Calculated properties

| compound | symmetry | case | theory | remark | result |
|---|---|---|---|---|---|
| magnesium zinc oxide MgZnO2 | #156 | V_Zn× defect, 36 atoms per supercell | GGA-PBEsol | - | net spin moment of the cell 2 μB; largest spin moment on one atom 0.231 μB |
| tungsten phosphide WP | #187 | (11-20) face, 6.4 Å thick | GGA-PBEsol | - | mean distance to the nearest neighbour 2.407 Å; distance between the film's outermost nuclei 5.180 Å; shortest distance between two atoms 2.365 Å |
| niobium selenide NbSe4 | #124 | - | GGA-PBEsol | doubtful: it includes the strain energy of another functional's geometry | formation energy -0.58 eV/atom |
| Al2AsP | #160 | (11-20) face, 7.9 Å thick | GGA-PBE | - | mean distance to the nearest neighbour 2.381 Å; distance between the film's outermost nuclei 6.628 Å; shortest distance between two atoms 2.341 Å |
| Hf2Sn2SeS7 | P1 | - | GGA-PBEsol | - | energy of mixing from HfSnS4 and HfSnSe4 in the Pc structure 8.954 meV/atom |
| TiWRuCu | P4mm | (110) surface, 6.6 Å film | GGA-PBEsol | - | surface energy 2.49 J/m2 |
| magnesium zinc oxide Mg3ZnO4 | #166 | (11-20) face, 4.5 Å thick | GGA-PBEsol | - | mean distance to the nearest neighbour 2.036 Å; distance between the film's outermost nuclei 2.937 Å; shortest distance between two atoms 1.982 Å |
| AlSSeTl | #160 | Tl_Al× defect, 28-atom supercell, elemental reference states | GGA-PBEsol | - | formation energy 2.47 eV |